With r²SCAN, we obtain for LaYSbBi (R3m) (-2% uniaxial deformation along [11-20]) a calculated band gap of 0.00 eV.